Simulation summary

1. NO adlayer on the Rh(211) surface, 1.07 nm² cell: optB88-vdW//rev-vdW-DF2 mean adsorption energy (per adsorbate, negative for favorable adsorption) at a surface density of 0.9 nm⁻² -2.83 eV, mean adsorption energy (per adsorbate, negative for favorable adsorption) at a surface density of 3.7 nm⁻² -2.78 eV, mean adsorption energy (per adsorbate, negative for favorable adsorption) at a surface density of 5.6 nm⁻² -2.70 eV, mean adsorption energy (per adsorbate, negative for favorable adsorption) at a surface density of 7.5 nm⁻² -2.63 eV, mean adsorption energy (per adsorbate, negative for favorable adsorption) at a surface density of 9.4 nm⁻² -2.53 eV, mean adsorption energy (per adsorbate, negative for favorable adsorption) at a surface density of 11.2 nm⁻² -2.44 eV